With r²SCAN-L, we obtain for CrPt5P (P4/mmm) (spins ferromagnetic) (remark: doubtful: it includes the strain energy of another functional's geometry) a formation energy of -0.31 eV atom⁻¹.

Calculations on Ba2S2Te2Zr (I4/mmm) with LAK (remark: doubtful: it includes the strain energy of another functional's geometry) yield a formation energy of -1.95 eV atom⁻¹.

With r²SCAN+rVV10, we obtain for C7H10Se5 (P1) a formation energy of 0.08 eV atom⁻¹.

With GGA-PBEsol, we obtain for Ag8In3 (C2/m) a formation energy of -0.06 eV atom⁻¹.

With SevenNet-l3i5 (machine-learned potential), we obtain for Zr2AuNiCu2In2 (P-4m2) a formation energy of -0.36 eV atom⁻¹.

Calculations on SSeTi (C2) (C2 site ordering) with GGA-PBEsol yield a formation energy of -0.91 eV atom⁻¹.

Calculations on CdCeNi (P-62m) with r²SCAN (remark: doubtful: it includes the strain energy of another functional's geometry) yield a formation energy of -0.26 eV atom⁻¹.

Calculations on Mg3Pd4Sn2 (P-3m1) with HSE (remark: doubtful: it includes the strain energy of another functional's geometry) yield a formation energy of -0.77 eV atom⁻¹.

Calculations on Cr3GaN (Cmcm) with GGA-PBEsol (remark: doubtful) yield a formation energy of -0.32 eV atom⁻¹.

Calculations on Cs2NiTe2 (C2/m) with vdW-DF (remark: doubtful: it includes the strain energy of another functional's geometry) yield a formation energy of -0.67 eV atom⁻¹.

With LDA, we obtain for Ca2GaPd3 (R-3m) a formation energy of -0.84 eV atom⁻¹.

Calculations on Ca3GeSiSr (P1) with MACE-MPA-0+D3(BJ) (machine-learned potential) yield a formation energy of -0.59 eV atom⁻¹.